Q: What does r²SCAN give for Mg3In4 [Cmmm, #65]?
A: The elastic stiffness C44 is 14.0 GPa, the elastic stiffness C55 is 24.4 GPa and the elastic stiffness C66 is 14.6 GPa.

Task: estimate the r²SCAN result for YNi5Si2 [Immm].
Answer: bulk modulus B 165 GPa

Q: What does r2SCAN+U+rVV10 give for CsK2TiBr6 [P1, #1]?
A: The μ0M is 0.031 T.

Task: estimate the r²SCAN result for La4CoCu2 [C2/m].
Answer: maximum ρλ over the transport axes 22.2 ×10⁻¹⁶ Ω m² and spin polarization P of the electric current 1 %

Task: estimate the r²SCAN result for TbAl [Pbcm].
Answer: hyperbolic spectral bandwidth Δ(ħω) 0.00 eV and average interband dielectric loss factor ε″ over the 800–2500 nm band 42

Q: What does r²SCAN give for Pt9In2Ga [P4/mmm, #123]?
A: The elastic stiffness C11 is 293 GPa, the elastic stiffness C12 is 194 GPa, the elastic stiffness C13 is 190 GPa, the elastic stiffness C33 is 296 GPa, the elastic stiffness C44 is 85.9 GPa and the elastic stiffness C66 is 87.3 GPa.

Q: What does r2SCAN+rVV10 give for Rb2TlMg2Br7 [I4/mmm, #139]?
A: The main component Vzz of the EFG tensor at Rb is -1.13 ×10²¹ V/m², the EFG asymmetry (Rb) is 0.00, the Rb quadrupolar coupling constant CQ (absolute value) is 3.66 MHz, the highest nuclear quadrupole resonance frequency of rubidium is 1.83 MHz, the main component Vzz of the EFG tensor at Tl is 0.53 ×10²¹ V/m² and the EFG asymmetry (Tl) is 0.00.

Q: What does r²SCAN give for CaIrB [Cmce, #64]?
A: The average interband dielectric loss factor ε″ over the 800–2500 nm band is 23.

Q: What does r²SCAN give for Y3Pt [Pnma]?
A: The average volume per atom is 28.0 Å^3/atom.

Task: estimate the r²SCAN result for BaAgGa2Sn [Imm2, #44].
Answer: mean Ba Bader volume 27.2 Å³, mean Ag Bader volume 24.5 Å³, mean Ga Bader volume 22.5 Å³ and mean Sn Bader volume 27.7 Å³

Task: estimate the r2SCAN shifted to the HSE06 gap result for Y2Zr2O5Se2 [I4/mmm, #139].
Answer: zero-frequency electronic refractive index 2.29, electronic part of the relative permittivity (εel) 5.24, refractive index n (λ = 589 nm) 2.39, birefringence Δn at long wavelengths 0.003, birefringence Δn at 589 nm 0.004 and photon energy hν at the 1 per micron onset of direct absorption 3.30 eV

Q: What does r2SCAN+rVV10 give for 155Gd Mössbauer spectroscopy of Na2TlGdI6 [C2, #5]?
A: The isomer shift δ at the Gd site referred to a source embedded in SmPd3 is 0.53 mm/s, the quadrupole coupling eQV_zz at the Gd site is 0.19 mm/s, the main component Vzz of the EFG tensor at Gd is 0.42 ×10²¹ V/m² and the EFG asymmetry (Gd) is 0.41.